Calculated properties

Within r2SCANh, rhombohedral SnBiSe3 (R-3) (+0.8% biaxial strain parallel to (0001)) is found to have a calculated band gap of 0.7 eV.
GeBi2Sb2Te7 (P-3m1) (-2.25% uniaxial strain along [11-20], other dimensions held) was studied in HSE06@PBE, where its calculated band gap equals 0.4 eV.
rhombohedral In3GaN4 (R-3m) was studied in SCAN0, where its calculated band gap equals 2.3 eV.
hexagonal Sc3RuCoGa4 (P-6) was studied in WC, where its calculated band gap equals 0.0 eV.
tetragonal CuSbAs2 (I-42d) (-1.5% biaxial strain parallel to (001)) was studied in HSE06, where its calculated band gap equals 0.0 eV.
Within TASK, double perovskite Ba2CdWO6 (under 12 GPa) is found to have a calculated band gap of 3.7 eV.
Be2Sn2P3As (C2) was studied in r2SCAN+SOC, where its calculated band gap equals 1.0 eV.
Within HSE06, tetragonal PbZn4S5 (I4/mmm) is found to have a calculated band gap of 0.0 eV.
Within MS-B86bl, tetragonal SrCuSb (P4/nmm) is found to have a calculated band gap of 0.0 eV.
Within MS-B86bl, VNi (Pm-3m) is found to have a calculated band gap of 0.0 eV.
KCrF6 (R-3) (spins up-up-down) was studied in HSE06 (remark: doubtful), where its calculated band gap equals 2.9 eV.
cubic Si (Pm-3m) (+1.5% biaxial strain parallel to (001)) was studied in GFN1-xTB (tight binding), where its calculated band gap equals 0.0 eV. In the lab, unstrained Si (phase not stated) shows a band gap of 1.12 eV (298 K, indirect, bulk).